Relaxed structures from a DFT study of Ba on Hf's site next to interstitial H in HfO2 (P21/c)

They can include metastable forms, forms that only their symmetry keeps from distorting, and reference structures, such as a clean host or a free molecule. Many lattices were held, and may come from another functional. Learned potentials proposed many of the starting structures, and made any amorphous part.

A supercell with the defect (1 Ba, 1 H, 47 Hf and 96 O atoms, charge -1), relaxed in r2SCAN:
145
Lattice="-4.2489 10.3633 -5.2169 4.2489 10.3633 5.2169 11.0918 -5.1816 -5.2374" pbc="T T T"
Hf 7.688 5.397 -8.943
O 6.128 6.538 -7.941
O 6.627 3.843 -7.737
O 6.649 9.035 -7.735
O 8.471 0.848 -7.03
O 3.358 6.026 -7.008
O 8.415 6.047 -7.028
O 8.388 11.133 -6.917
Hf 5.09 4.972 -6.753
Hf 5.07 10.153 -6.729
Hf 7.303 2.369 -6.337
Hf 2.189 7.552 -6.315
Hf 7.277 7.565 -6.304
O 3.961 3.415 -6.094
O 9.019 3.421 -6.068
O 9.028 8.612 -6.082
O 9.031 -1.715 -6.042
O -1.203 8.634 -6.046
O 3.926 8.619 -6.023
O 10.825 -3.934 -5.353
O 5.734 1.235 -5.356
O 0.64 6.438 -5.391
O 10.829 6.523 -5.379
O 5.718 6.44 -5.321
O 0.629 11.61 -5.327
O 5.712 11.607 -5.305
O 10.811 11.623 -5.348
O 10.723 1.133 -5.184
O 1.139 9.096 -5.175
O 6.249 3.936 -5.138
O 6.225 9.107 -5.118
O 11.13 4.109 -5.028
O 7.991 1.756 -4.401
O 2.904 6.929 -4.357
O 8.037 6.919 -4.419
O -2.203 12.1 -4.379
O 2.944 12.113 -4.405
O 8.015 12.135 -4.368
Hf 9.757 -2.374 -4.164
Hf 4.716 2.79 -4.161
Hf -0.493 7.987 -4.171
Hf 9.769 7.991 -4.172
Hf 9.742 2.797 -4.141
Hf 4.64 7.989 -4.121
Hf -0.477 13.192 -4.141
Hf 4.661 13.185 -4.139
Hf 9.762 13.17 -4.147
Hf 6.875 0.204 -3.709
Hf 11.894 0.158 -3.663
Hf 1.776 5.339 -3.708
Hf 6.87 5.399 -3.697
Hf 11.962 5.445 -3.709
Hf 1.719 10.599 -3.732
Hf 6.883 10.576 -3.708
Hf 11.984 10.563 -3.708
Hf 6.876 15.764 -3.709
O 3.578 4.312 -3.535
O 8.613 9.526 -3.471
O 8.61 14.718 -3.463
O 8.607 -0.852 -3.425
O 8.58 4.324 -3.421
O -1.806 9.427 -3.423
O 3.441 9.489 -3.408
O 3.493 14.681 -3.424
O 0.064 6.384 -2.907
O 0.453 9.266 -2.755
O 5.311 16.879 -2.751
O 5.316 1.325 -2.723
O 10.384 1.351 -2.664
O 5.298 6.523 -2.706
O 10.406 6.522 -2.745
O 5.341 11.744 -2.735
O 10.411 11.694 -2.741
O 0.167 11.785 -2.722
O 5.839 -1.354 -2.524
O 0.662 3.787 -2.518
O 5.845 3.821 -2.524
O 10.919 3.833 -2.486
O 10.901 9.019 -2.527
O 5.807 9.051 -2.52
O 5.812 14.227 -2.504
O 0.673 14.251 -2.505
O 2.519 0.835 -1.775
O 7.603 0.845 -1.786
O 2.488 5.669 -1.815
O 7.611 6.044 -1.803
O 12.724 6.055 -1.802
O 2.465 11.203 -1.804
O 7.602 11.189 -1.788
O 2.523 16.413 -1.8
Hf 4.253 4.919 -1.554
Hf 4.268 10.25 -1.574
Hf 4.261 -0.229 -1.532
Hf -0.861 4.988 -1.527
Hf 9.337 4.965 -1.542
Hf 9.341 10.14 -1.545
Hf -0.97 10.185 -1.538
Hf -0.916 15.349 -1.52
Hf 4.236 15.33 -1.527
Ba 1.449 7.721 -1.21
Hf 1.335 2.359 -1.089
Hf 6.448 2.374 -1.086
Hf 11.524 2.366 -1.062
Hf 6.442 7.573 -1.086
Hf 11.556 7.573 -1.103
Hf 1.308 12.762 -1.11
Hf 6.47 12.754 -1.098
Hf 1.324 17.903 -1.07
O 3.124 3.33 -0.858
O 8.215 8.591 -0.861
O 8.177 3.45 -0.827
O 13.267 3.428 -0.85
O 3.055 13.816 -0.821
O 3.518 8.714 -0.68
O 4.875 6.426 -0.077
O 10.001 6.432 -0.137
O 4.896 11.622 -0.108
O 0.284 3.876 0.11
O 5.384 3.912 0.11
O 10.471 3.929 0.107
O 10.494 9.108 0.087
O 0.238 14.313 0.094
O 5.367 14.264 0.097
O 0.215 19.469 0.093
O 5.672 9.101 0.224
O 7.214 6.884 0.801
O 12.283 6.93 0.803
O 2.065 12.08 0.786
O 7.215 12.116 0.8
O 2.033 17.253 0.788
Hf 8.922 7.978 1.063
Hf 4.025 8.065 1.146
Hf 3.784 13.156 1.087
O 2.082 7.044 1.233
Hf 6.021 5.384 1.525
Hf 6.085 10.616 1.534
H 1.705 7.865 1.611
O 2.622 4.397 1.741
O 2.609 9.481 1.792
O 7.814 9.522 1.794
O 2.569 14.621 1.806
O 4.484 6.528 2.535
O 4.442 11.67 2.495
O 4.965 9.058 2.745
Hf 3.344 10.146 3.694
